First-principles data

Q: What does HSE06 give for ZrGeS3Te (space group P3m1, #156) (cell parameters taken from ZrSnS3Te)?
A: The average DOS within approximately ±0.2 eV of the Fermi level is 0.135 states/eV per atom.

Q: What does WC give for CaZnGa3 (space group I-4m2, #119)?
A: The average DOS within approximately ±0.2 eV of the Fermi level is 0.196 states/eV per atom.

Task: estimate the PBEsol result for VWP2 (space group P-3m1).
Answer: average DOS within approximately ±0.2 eV of the Fermi level 0.439 states/eV per atom, mean Fermi speed 4.241 10⁵ m/s, Voigt–Reuss–Hill shear modulus 158.3 GPa, Hill Young's modulus E_H 384.1 GPa, single-crystal elastic constant C11 343.7 GPa and single-crystal elastic constant C12 114.6 GPa

Task: estimate the vdW-DF-cx result for Zr2Mo2C3 (space group R-3m, #166).
Answer: average DOS within approximately ±0.2 eV of the Fermi level 0.389 states/eV per atom

Q: What does r²SCAN give for FeIr2Cd3 (space group P4/mmm, #123) (remark: not the ground state)?
A: The average DOS within approximately ±0.2 eV of the Fermi level is 0.362 states/eV per atom, the electron spin polarization in an energy window around E_F is -19.34 % and the largest on-site spin moment is 3.153 Bohr magnetons.

Task: estimate the r²SCAN result for Ta4Mo (space group I4/m, #87).
Answer: average DOS within approximately ±0.2 eV of the Fermi level 0.988 states/eV per atom, directionally averaged bare plasma frequency 6.142 eV, bare in-plane plasma frequency ω_p,ab 5.494 eV, ħω_p,c 7.268 eV, ρ × λ (directional average) 6.720 10⁻¹⁶ Ω m² and product of resistivity and electron mean free path in the ab plane 8.378 10⁻¹⁶ Ω m²

Q: What does LDA give for hcp metallic silver (under biaxial strain of +1% in the (11-20) plane)?
A: The average DOS within approximately ±0.2 eV of the Fermi level is 0.272 states/eV per atom, the mean Fermi speed is 13.75 10⁵ m/s, the strain-induced change in total energy is 1.913 meV atom⁻¹ and the mean biaxial stress (tension positive) is 2.096 GPa.

Q: What does LDA give for TbRu2B2 (space group I4/mmm, #139)?
A: The average DOS within approximately ±0.2 eV of the Fermi level is 2.030 states/eV per atom, the electron spin polarization in an energy window around E_F is -73.46 % and the largest on-site spin moment is 5.905 Bohr magnetons.